DFT results

| compound | space group | system | theory | remark | result |
|---|---|---|---|---|---|
| Sc<sub>2</sub>Ti<sub>2</sub>SiGe | Imma | - | WC | - | DOS near E<sub>F</sub> (about ±0.4 eV) 0.914 states/eV per atom |
| Cs2GeAs2 | Ibam | Se substituting for As, 1 in 12 | DD-PBE0 | - | calculated maximum gap around the Fermi energy 1.003 eV; calculated energy gap between occupied and unoccupied states 1.003 eV; M<sub>tot</sub> per cell 1 Bohr magnetons; max. atomic spin moment m<sub>s</sub> 0.176 Bohr magnetons |
| AuAg<sub>2</sub>Sn | I-4m2 | point defect Pt<sub>Ag</sub> (site 1 of 2), sublattice concentration 1/16 | LDA | - | DOS near E<sub>F</sub> (about ±0.4 eV) 0.236 states/eV per atom |
| MoReS4 | Pm | - | PET-OMat-S+D3(BJ) (machine-learned potential) | - | bulk modulus 49 GPa |
| Ca<sub>3</sub>Ni<sub>2</sub>Zn<sub>2</sub>Sb<sub>4</sub> | P-3m1 | neutral point defect Zn<sub>Ca</sub> (9-fold site), cell size N<sub>atoms</sub> = 33 | HSE12s | - | DOS near E<sub>F</sub> (about ±0.4 eV) 0.347 states/eV per atom |
| HfCrP | Pnma | (001) surface, 7.5 Å film | vdW-DF-cx | doubtful: it includes the strain energy of another functional's geometry | surface formation energy 2.62 J m⁻² |
| Ag2HgSnS2Se2 | C2 | - | HSE06 | - | lattice parameter a 13.56 Å; b-axis lattice constant 5.879 Å; unit-cell edge length c 5.897 Å; β angle of the conventional unit cell 115.4 degrees |
| Ag<sub>2</sub>ZnGeTe<sub>4</sub> | I-42m | neutral point defect Zn<sub>Ge</sub>, cell size N<sub>atoms</sub> = 32 | r²SCAN | - | DOS near E<sub>F</sub> (about ±0.4 eV) 0.337 states/eV per atom |
| La<sub>4</sub>AuAg<sub>2</sub>Ga | R-3m | - | PBEsol | - | DOS near E<sub>F</sub> (about ±0.2 eV) 0.939 states/eV per atom |
| BaBi2F12 | P-1 | - | SevenNet-l3i5+D3(BJ) (machine-learned potential) | - | VRH shear modulus G 10.71 GPa; E<sub>VRH</sub> 26.90 GPa; Poisson's ratio (Hill) 0.255 |
| ScZr<sub>2</sub>Au<sub>6</sub>(010) | C2/m | 23.0 Å thin film | r²SCAN | - | DOS near E<sub>F</sub> (about ±0.2 eV) 0.438 states/eV per atom |
| rhombohedral perovskite LaNiO<sub>3</sub>(11-20) | - | 5.4 Å thin film | PBEsol | - | DOS near E<sub>F</sub> (about ±0.2 eV) 0.348 states/eV per atom; spin polarization near E<sub>F</sub> -20.97 %; max. atomic spin moment m<sub>s</sub> 0.700 Bohr magnetons |
| TiS<sub>3</sub> | P2<sub>1</sub>/m | point defect Co<sub>Ti</sub>, 12.5% Co doping | HISS | - | M<sub>tot</sub> per cell 1 Bohr magnetons |
| Ni2AuSn2 | P3m1 | - | SevenNet-0 (machine-learned potential) | - | single-crystal elastic constant C44 17.56 GPa; Poisson's ratio (Hill) 0.428; longitudinal wave speed c<sub>L</sub> in a polycrystal 3.706 km/s; speed of sound (shear waves, polycrystal) 1.316 km/s; Debye temperature derived from elastic moduli 171.4 K |
| Cs3Te2Se2 | P-1 | - | r²SCAN | doubtful: it includes the strain energy of another functional's geometry | enthalpy of formation -0.93 eV atom⁻¹ |
| CsMnBr<sub>3</sub> | P6<sub>3</sub>/mmc | - | HISS | not the ground state | calculated band gap 4.76 eV |
| Pb<sub>3</sub>CdSnTe<sub>5</sub> | Cm | point defect In<sub>Pb</sub> (site 2 of 3), sublattice concentration 1/9 | HSE06 | - | substitution energy E<sub>sub</sub> 0.45 eV |
| Sc<sub>2</sub>TiZn<sub>6</sub> | P6/mmm | - | PET-OMat-S (machine-learned potential) | - | single-crystal elastic constant C44 37.91 GPa; Poisson's ratio (Hill) 0.256; longitudinal wave speed c<sub>L</sub> in a polycrystal 5.010 km/s; speed of sound (shear waves, polycrystal) 2.868 km/s; Debye temperature derived from elastic moduli 370.5 K |
| Sr<sub>3</sub>SiCl<sub>2</sub>(010) | Immm | 13.2 Å thin film | PBEsol | - | surface formation energy 0.22 J m⁻² |
| Al<sub>3</sub>Ga<sub>3</sub>PAs<sub>5</sub> | R3 | - | r2SCANh | - | median energy of optical transitions 5.133 eV |
| BiAlLa6 | P4/mmm | Ga_Al, 1/4 substitution | r²SCAN | - | DOS near E<sub>F</sub> (about ±0.4 eV) 1.179 states/eV per atom |
| A15 V<sub>3</sub>Sn | - | point defect Re<sub>V</sub>, sublattice concentration 1/24 | r2SCAN+SOC | - | DOS near E<sub>F</sub> (about ±0.4 eV) 1.146 states/eV per atom |
| TaNbFe<sub>2</sub>B<sub>2</sub> | Amm2 | - | r²SCAN | - | lattice parameter a 3.071 Å; b-axis lattice constant 3.224 Å; unit-cell edge length c 13.94 Å |
| Cu<sub>2</sub>SiGeO<sub>6</sub> | Pmm2 | - | rev-vdW-DF2 | - | enthalpy of formation -1.61 eV atom⁻¹ |
| Sr<sub>2</sub>Rh<sub>4</sub>InAs<sub>3</sub> | C222 | point defect Au<sub>Rh</sub> (site 2 of 3), sublattice concentration 1/12 | HSE06 | - | substitution energy E<sub>sub</sub> 1.62 eV |
| AgTlS<sub>2</sub> | C2/m | - | PBEsol | - | Debye temperature derived from elastic moduli 200.2 K |
| TiMnSb(001) | Pnma | 11.7 Å thin film | PBEsol | - | magnetic moment 0.81 Bohr magnetons per atom |
| La<sub>6</sub>SnBi | P4/mmm | point defect Ga<sub>Sn</sub>, sublattice concentration 1/4 | HSE06 | - | DOS near E<sub>F</sub> (about ±0.4 eV) 1.037 states/eV per atom |
| Ni<sub>2</sub>Cu<sub>13</sub> | P-1 | - | vdW-DF2 | doubtful: it includes the strain energy of another functional's geometry | enthalpy of formation 0.09 eV atom⁻¹ |
| RbHgBr<sub>3</sub> | C2/m | - | PBEsol | - | bulk modulus 10 GPa |
| In3Se4 | - | sheet | r²SCAN | - | lattice parameter a 4.013 Å; vertical distance between the top and bottom atoms 9.764 Å |
| CsHf2Br9 | P2/c | Te substituting for Br (site 2 of 5), 1 in 36 | SOGGA | - | M<sub>tot</sub> per cell 1.004 Bohr magnetons; max. atomic spin moment m<sub>s</sub> 0.430 Bohr magnetons |